[r2SCAN+rVV10] tetragonal Zn2AuGaTe4 [No. 121]: Zn c-axis RMS displacement at 298 K = 0.130 Å, √⟨u_⊥c²⟩ of Zn at 298 K = 0.130 Å, Au c-axis RMS displacement at 298 K = 0.167 Å, √⟨u_⊥c²⟩ of Au at 298 K = 0.166 Å, Ga c-axis RMS displacement at 298 K = 0.111 Å, √⟨u_⊥c²⟩ of Ga at 298 K = 0.114 Å
[r2SCAN+U] trigonal Na3CrCl6 [No. 163]: Na c-axis RMS displacement at 298 K = 0.170 Å, √⟨u_⊥c²⟩ of Na at 298 K = 0.160 Å, Cr c-axis RMS displacement at 298 K = 0.130 Å, √⟨u_⊥c²⟩ of Cr at 298 K = 0.123 Å, Cl c-axis RMS displacement at 298 K = 0.158 Å, √⟨u_⊥c²⟩ of Cl at 298 K = 0.158 Å
[r2SCAN] Pt2GaCrO8 [Cmmm]: rms displacement of Cr along the a axis at 298 K = 0.058 Å, rms vibrational amplitude of Cr in the b direction at 298 K = 0.058 Å, Cr c-axis RMS displacement at 298 K = 0.050 Å, rms displacement of O along the a axis at 298 K = 0.079 Å, rms vibrational amplitude of O in the b direction at 298 K = 0.069 Å, O c-axis RMS displacement at 298 K = 0.059 Å
[r2SCAN] orthorhombic GdY7O12 [No. 24]: rms displacement of Gd along the a axis at 298 K = 0.062 Å, rms vibrational amplitude of Gd in the b direction at 298 K = 0.062 Å, Gd c-axis RMS displacement at 298 K = 0.062 Å, rms displacement of Y along the a axis at 298 K = 0.063 Å, rms vibrational amplitude of Y in the b direction at 298 K = 0.063 Å, Y c-axis RMS displacement at 298 K = 0.063 Å
[r2SCAN+U+rVV10] triclinic In2CrTiF8 [No. 2]: rms displacement of Ti along the a axis at 298 K = 0.079 Å, rms vibrational amplitude of Ti in the b direction at 298 K = 0.111 Å, Ti c-axis RMS displacement at 298 K = 0.080 Å, rms displacement of F along the a axis at 298 K = 0.119 Å, rms vibrational amplitude of F in the b direction at 298 K = 0.136 Å, F c-axis RMS displacement at 298 K = 0.124 Å
[r2SCAN] SmNbO4 [C2/c]: rms displacement of O along the a axis at 298 K = 0.089 Å, rms vibrational amplitude of O in the b direction at 298 K = 0.084 Å, O c-axis RMS displacement at 298 K = 0.088 Å
[r2SCAN] triclinic Sr4Zr3TiO12 [No. 2]: rms displacement of Sr along the a axis at 298 K = 0.089 Å, rms vibrational amplitude of Sr in the b direction at 298 K = 0.097 Å, Sr c-axis RMS displacement at 298 K = 0.090 Å, rms displacement of Zr along the a axis at 298 K = 0.059 Å, rms vibrational amplitude of Zr in the b direction at 298 K = 0.059 Å, Zr c-axis RMS displacement at 298 K = 0.063 Å
[r2SCAN] Ba2Y(CO3)2F3 [Pbcn]: rms displacement of C along the a axis at 298 K = 0.087 Å, rms vibrational amplitude of C in the b direction at 298 K = 0.090 Å, C c-axis RMS displacement at 298 K = 0.088 Å, rms displacement of O along the a axis at 298 K = 0.105 Å, rms vibrational amplitude of O in the b direction at 298 K = 0.118 Å, O c-axis RMS displacement at 298 K = 0.103 Å